First-principles data

Crystal	System	Functional	Result
antipolar o-phase of HfO2 with space group P 2_1/b 2_1/c 2_1/a (Pbca)	lattice-matched to the polar phase's (011) plane under 0% biaxial strain, in its own preferred orientation by energy	r²SCAN+rVV10	average QTAIM atomic charge of Hf 2.73 e; average QTAIM atomic charge of O -1.37 e
polar orthorhombic (Pca21) Hf0.5Zr0.5O2	film orientation (101), +2% biaxial strain, Hf16Zr16O64 simulation cell, one quasi-random structure	r²SCAN+rVV10	average QTAIM atomic charge of Hf 2.74 e; average QTAIM atomic charge of Zr 2.69 e; average QTAIM atomic charge of O -1.36 e